Computed values

* Mg2PtZn (Pmmn): r²SCAN width of hyperbolic range 0.00 eV, mean interband ε2 from 800 to 2500 nm 32